DFT results

| crystal | space group | system | functional | quadrupole coupling eQVzz/h of ⁷³Ge [MHz] | net spin on the atom (in its Voronoi cell) [electrons] |
|---|---|---|---|---|---|
| rutile germania | P42/mnm, No. 136 | pair made of a Ge vacancy and H in an interstitial position (V_Ge–H_i), charge -2, spin 1/2, about Cs symmetry, nucleus: Ge with 6 O at 1.76 to 1.97 Å, 1.91 Å from the atom with the most spin | PBEsol on HSE06 geometries | 23.8 | -0.007 |